Calculations on an O atom (neighbours Ga at 1.84 Å (which has 4 O), Ga at 1.91 Å (5 O), Zn at 2.02 Å (5 O)) in non-crystalline InGaZnO4 formed by cooling at 270 kelvin per picosecond (pristine, quenched model 5) with LAK ΔSCF on r²SCAN geometries (remark: not checked against measurements; a learned potential made the glass) yield a core-level O 1s binding-energy shift (relative to its element's mean in the defect-free film) of -0.42 eV.
With rev-vdW-DF2//r²SCAN+rVV10, we obtain for the reaction B(C2H5)3(g) → B(C2H5)2* + C2H5* (dissociative adsorption; B(C2H5)2 goes to the N atom and C2H5 to the Ga atom) at two top atoms that surface each other across a trough (bare Ga and bare N) on bare GaN(10-10) surface (slab model with a 1.32 nm² lateral cell) (remark: r2SCAN+rVV10 missed its lab check on barriers) an activation barrier (from the adsorbed state) of 0.58 eV, a transition-state energy (relative to the separated reactants) of -0.84 eV, a reverse barrier of 0.78 eV and an overall barrier (largest rise from any state to a later one) of 0.58 eV.
Calculations on gaseous MoMe(CO)3⁻ (anion of: tricarbonyl(methyl)molybdenum) with ωB97M-V//ωB97X-D3(BJ) yield a ground-state spin multiplicity of 1.
With rev-vdW-DF2, we obtain for substitutional I at the Mo site 3.1 Å below the Si-terminated (112) surface of tetragonal MoSi2 (remark: this method missed its lab check on pure metals; metastable, as a structure with a displaced host atom lies over 1 eV lower) a substitution energy (I taken from gaseous HI minus ½ H2, Mo returned to solid Mo) of 6.31 eV.
With DD-PBE0 on HSE06 geometries, we obtain for Sb at a substitutional site next to interstitial C in diamond cubic elemental silicon [#227] (charge +2, spin 1/2, about Cs symmetry, nucleus: Si with 1 C at 1.85 Å and 3 Si at 2.34 to 2.43 Å, 1.85 Å from the atom with the most spin) (remark: the isotropic part lacks core polarization) an isotropic ²⁹Si hyperfine coupling a of 21.3 MHz and an axial ²⁹Si hyperfine coupling b (A∥ = a + 2b) of -1.80 MHz.
Calculations on gas-phase ligand exchange between Ir(acac)(CO)2 and BH3 forming IrH(CO)2 and BH2OC(CH3)(CHC(CH3)(O)) (acac: acetylacetonate) with ωB97X-D3(BJ) yield a transition-state entropy at 298 K and 1 bar (relative to the separated reactants, singlet path, step 2 of 2) of -145.7 J/(mol K) and a zero-point contribution to the transition-state enthalpy (relative to the separated reactants, singlet path, step 2 of 2) of 9.6 kJ/mol.
Calculations on a free-standing (211) film of 5 cation layers cut from antipolar orthorhombic (Pbca) HfO2 (indexed on a 10.0 × 5.2 × 5.0 Å cell, in-plane lattice relaxed, with areas as cut, bare) with r²SCAN+rVV10 (remark: not checked against measurements) yield a surface energy (mean of both faces) of 1.59 J/m2, an energy relative to the bulk monoclinic (P21/c) phase of 467.8 meV per cation, an energy of the crystal that it was cut from relative to the bulk monoclinic (P21/c) phase of 24.0 meV per cation and a magnitude of the difference between its faces' vacuum levels of 0.00 eV.
With DFT-PBEsol, we obtain for the Ir adatom on fcc Ir(311) (ideal cut) (remark: not checked against measurements) a formation energy (against the bulk) of 0.60 eV.
With r²SCAN+rVV10, we obtain for single Nb atom on freestanding pristine monolayer 1H-MoS2 (activated state for permeation through the membrane) a distance from the sheet's mid-plane of 0.69 Å, a Bader charge of Nb of 1.42 e, a Hirshfeld moment of Nb of 0.10 μB, a net spin moment of 1 μB, a shortest Nb-S distance of 2.31 Å and a shortest Nb-Mo distance of 2.51 Å.
Calculations on the decomposition step of surface-bound cyclic CH(CH2CH3)CH2CH2CH2CH2 to cyclic C(CH2CH3)CH2CH2CH2CH2 plus adsorbed H on Al/Co-terminated CoAl(110) with harmonic transition-state theory on RPBE//rev-vdW-DF2 yield a log10 of the backward rate constant in s⁻¹ (300 °C, per site at unit coverages) of 7.4 and a log10 of the reaction probability per collision from the gas (300 °C) of -19.1.
With ωB97M-V/SMD//B3LYP-D4, we obtain for the aqueous cleavage of the Si-Cl bond of Si(SiH3)3-Cl (a cluster model of silicon after a halogen's etch) by water (helped by F⁻) (1 M etchant, +3 explicit H2O, direct reaction, no adduct formed) (remark: this method missed its lab check) a Gibbs energy of the reactant complex relative to the separated reactants (25 °C) of 24.2 kJ/mol and a Gibbs energy of the product complex relative to the separated reactants (25 °C) of -14.5 kJ/mol.
With PBEsol + dilute-defect thermodynamics, we obtain for a vacancy on the Co sublattice in cobalt disilicide [#225] (remark: not checked against measurements) an effective formation energy at low temperature (stoichiometric crystal) of 0.80 eV.